When gaseous WCpH (name: (cyclopentadienyl)hydridotungsten) is calculated with binary-encounter-Bethe (BEB) theory on Hartree-Fock orbitals with an ωB97M-V threshold (remark: not checked against measurements; Hartree-Fock's electronic state may differ from DFT's), the electron-impact ionization rate constant (Maxwellian EEDF, Te = 2 eV) is 1.4e-15 m³/s, the electron-impact ionization rate constant (Maxwellian EEDF, Te = 3 eV) is 7.3e-15 m³/s, the electron-impact ionization rate constant (Maxwellian EEDF, Te = 5 eV) is 3.4e-14 m³/s and the electron-impact ionization rate constant (Maxwellian EEDF, Te = 10 eV) is 1.4e-13 m³/s.
We ran binary-encounter-Bethe (BEB) theory on Hartree-Fock orbitals with an ωB97M-V threshold on gaseous AlBr3 (name: aluminium tribromide) (remark: not checked against measurements) and found that its electron-impact ionization rate constant (Maxwellian EEDF, Te = 2 eV) is 3.1e-16 m³/s, its electron-impact ionization rate constant (Maxwellian EEDF, Te = 3 eV) is 3e-15 m³/s, its electron-impact ionization rate constant (Maxwellian EEDF, Te = 5 eV) is 2.1e-14 m³/s and its electron-impact ionization rate constant (Maxwellian EEDF, Te = 10 eV) is 1.1e-13 m³/s.
We ran binary-encounter-Bethe (BEB) theory on Hartree-Fock orbitals with an ωB97M-V threshold on gaseous SiH3(NHtBu) (name: (tert-butylamino)silane) (remark: not checked against measurements) and found that its electron-impact ionization rate constant (Maxwellian EEDF, Te = 2 eV) is 3.5e-16 m³/s, its electron-impact ionization rate constant (Maxwellian EEDF, Te = 3 eV) is 2.8e-15 m³/s, its electron-impact ionization rate constant (Maxwellian EEDF, Te = 5 eV) is 2e-14 m³/s and its electron-impact ionization rate constant (Maxwellian EEDF, Te = 10 eV) is 1.1e-13 m³/s.
We ran binary-encounter-Bethe (BEB) theory on Hartree-Fock orbitals with an ωB97M-V threshold on gaseous Ta(O)Me (name: methyloxotantalum) (remark: not checked against measurements; Hartree-Fock's electronic state may differ from DFT's; spin-contaminated) and found that its electron-impact ionization rate constant (Maxwellian EEDF, Te = 2 eV) is 8.2e-16 m³/s, its electron-impact ionization rate constant (Maxwellian EEDF, Te = 3 eV) is 4.2e-15 m³/s, its electron-impact ionization rate constant (Maxwellian EEDF, Te = 5 eV) is 2e-14 m³/s and its electron-impact ionization rate constant (Maxwellian EEDF, Te = 10 eV) is 8e-14 m³/s.
When gaseous As(NH2)3 (name: triaminoarsine) is calculated with binary-encounter-Bethe (BEB) theory on Hartree-Fock orbitals with an ωB97M-V threshold (remark: not checked against measurements), the electron-impact ionization rate constant (Maxwellian EEDF, Te = 2 eV) is 3.9e-16 m³/s, the electron-impact ionization rate constant (Maxwellian EEDF, Te = 3 eV) is 2.7e-15 m³/s, the electron-impact ionization rate constant (Maxwellian EEDF, Te = 5 eV) is 1.6e-14 m³/s and the electron-impact ionization rate constant (Maxwellian EEDF, Te = 10 eV) is 7.9e-14 m³/s.
When gaseous SiH3Et (name: ethylsilane) is calculated with binary-encounter-Bethe (BEB) theory on Hartree-Fock orbitals with an ωB97M-V threshold (remark: not checked against measurements), the electron-impact ionization rate constant (Maxwellian EEDF, Te = 2 eV) is 1.5e-16 m³/s, the electron-impact ionization rate constant (Maxwellian EEDF, Te = 3 eV) is 1.5e-15 m³/s, the electron-impact ionization rate constant (Maxwellian EEDF, Te = 5 eV) is 1.2e-14 m³/s and the electron-impact ionization rate constant (Maxwellian EEDF, Te = 10 eV) is 6.7e-14 m³/s.
We ran binary-encounter-Bethe (BEB) theory on Hartree-Fock orbitals with an ωB97M-V threshold on gaseous SnCl4(NH3) (name: amminetetrachlorotin) (remark: not checked against measurements) and found that its electron-impact ionization rate constant (Maxwellian EEDF, Te = 2 eV) is 3e-16 m³/s, its electron-impact ionization rate constant (Maxwellian EEDF, Te = 3 eV) is 3e-15 m³/s, its electron-impact ionization rate constant (Maxwellian EEDF, Te = 5 eV) is 2.3e-14 m³/s and its electron-impact ionization rate constant (Maxwellian EEDF, Te = 10 eV) is 1.3e-13 m³/s.
We ran binary-encounter-Bethe (BEB) theory on Hartree-Fock orbitals with an ωB97M-V threshold on gaseous SnH(OMe)3 (name: hydridotrimethoxotin) (remark: not checked against measurements) and found that its electron-impact ionization rate constant (Maxwellian EEDF, Te = 2 eV) is 2.1e-16 m³/s, its electron-impact ionization rate constant (Maxwellian EEDF, Te = 3 eV) is 2e-15 m³/s, its electron-impact ionization rate constant (Maxwellian EEDF, Te = 5 eV) is 1.6e-14 m³/s and its electron-impact ionization rate constant (Maxwellian EEDF, Te = 10 eV) is 9.5e-14 m³/s.